DFT results

At the PBEsol+DMFT level, SrRhGa (P4/nmm) shows a largest lasting magnetic moment of any d shell in the paramagnetic regime of 0.016 μ_B, a largest instantaneous d-shell magnetic moment of 1.114 μ_B and an effective mass enhancement of 1.030.

At the PBEsol+DMFT level, the MgZrNi₂(010) surface (Amm2) (8.4 Å thick film) shows a largest lasting magnetic moment of any d shell in the paramagnetic regime of 0.087 μ_B, a largest instantaneous d-shell magnetic moment of 1.004 μ_B and an effective mass enhancement of 1.164.

According to PBEsol+DMFT, the RuIr₃(110) surface (P4/mmm) (3.8 Å thick film) has a largest lasting magnetic moment of any d shell in the paramagnetic regime of 0.347 μ_B, a largest instantaneous d-shell magnetic moment of 1.651 μ_B and an effective mass enhancement of 1.107.

At the PBEsol+DMFT level, the Ga₂MnWO₈(010) surface (Cmmm) (10.0 Å thick film) shows a largest lasting magnetic moment of any d shell in the paramagnetic regime of 2.978 μ_B and a largest instantaneous d-shell magnetic moment of 3.180 μ_B.

At the PBEsol+DMFT level, L12 CoPt₃ shows a largest lasting magnetic moment of any d shell in the paramagnetic regime of 1.663 μ_B and a largest instantaneous d-shell magnetic moment of 1.948 μ_B.

At the PBEsol+DMFT level, substitutional Sn on the Cr site in AlB2-type chromium diboride (25% Sn doping) shows a largest lasting magnetic moment of any d shell in the paramagnetic regime of 1.942 μ_B and a largest instantaneous d-shell magnetic moment of 2.631 μ_B.

According to PBEsol+DMFT, a neutral O interstitial defect in Fe₃Al (triiron aluminide) (Fm3̄m) (calculated in a cell of 32 atoms) has a largest lasting magnetic moment of any d shell in the paramagnetic regime of 2.312 μ_B and a largest instantaneous d-shell magnetic moment of 2.606 μ_B.

According to PBEsol+DMFT, ZrMnZn₃Cu (R3m) has a largest lasting magnetic moment of any d shell in the paramagnetic regime of 2.530 μ_B and a largest instantaneous d-shell magnetic moment of 2.989 μ_B.

At the PBEsol+DMFT level, substitutional Fe on the vanadium site in Nb₄VC₂N₃ (P3m1) (substituted fraction x = 1/4) shows a largest lasting magnetic moment of any d shell in the paramagnetic regime of 0.255 μ_B and a largest instantaneous d-shell magnetic moment of 1.788 μ_B.

According to PBEsol+DMFT, substitutional Al on the Fe site in ε-Fe₃Ge (substituted fraction x = 1/18) has a largest lasting magnetic moment of any d shell in the paramagnetic regime of 1.498 μ_B and a largest instantaneous d-shell magnetic moment of 2.175 μ_B.

According to PBEsol+DMFT, the Zr₃TiVN₅(010) surface (Imm2) (4.4 Å thick film) (remark: not the ground state) has a largest lasting magnetic moment of any d shell in the paramagnetic regime of 2.175 μ_B and a largest instantaneous d-shell magnetic moment of 2.578 μ_B.

According to PBEsol+DMFT, MnGaGe (P4/nmm) has a largest lasting magnetic moment of any d shell in the paramagnetic regime of 1.833 μ_B and a largest instantaneous d-shell magnetic moment of 2.526 μ_B.

According to PBEsol+DMFT, the (010) surface of ZrTiNbN3 (C2/c) (4.7 Å film) has a largest lasting magnetic moment of any d shell in the paramagnetic regime of 0.099 μ_B, a largest instantaneous d-shell magnetic moment of 1.560 μ_B and an effective mass enhancement of 1.086.

According to PBEsol+DMFT, a neutral Fe-on-Ga antisite defect (next to 4 Fe, 9 Ga and 1 Sc) in ScFe₅Ga₇ (Imm2) (calculated in a cell of 26 atoms) has a largest lasting magnetic moment of any d shell in the paramagnetic regime of 2.443 μ_B and a largest instantaneous d-shell magnetic moment of 2.685 μ_B.

At the PBEsol+DMFT level, the (110) surface of MgSc2Mn (P4/mmm) (6.7 Å film) shows a largest lasting magnetic moment of any d shell in the paramagnetic regime of 2.303 μ_B and a largest instantaneous d-shell magnetic moment of 2.845 μ_B.

At the PBEsol+DMFT level, Hg substituting for Al in RuAl2 (I4/mmm) (25% Hg) shows a largest lasting magnetic moment of any d shell in the paramagnetic regime of 0.040 μ_B and a largest instantaneous d-shell magnetic moment of 1.374 μ_B.